Calculations on an O atom (bonded to 3 In and 1 Ga; to 2 In and 1 Ga without the defect; 2.06 Å from the defect) at an O vacancy (charge +2; the missing O was bonded to 2 In and 2 Ga; nearest metals In at 2.2 Å, Ga at 2.4 Å, In at 2.5 Å, Ga at 2.6 Å and Ga at 3.4 Å) in a-InGaO (In:Ga = 3:1) with LAK on r²SCAN geometries (remark: such values missed their lab check; a learned potential made the glass; includes a lasting rearrangement of the glass) yield a ¹⁷O QCC (C_Q) of 3.38 MHz. Calculations on an O atom (bonded to 1 In, 1 Ga and 1 Zn at 1.86 to 2.15 Å) in InGaZnO4 quenched into the amorphous state at 3 K ps⁻¹ (defect-free, melt-quenched sample 5) with HSE06 on r²SCAN geometries (remark: such values missed their lab check; a learned potential made the glass) yield a ¹⁷O QCC (C_Q) of 3.48 MHz.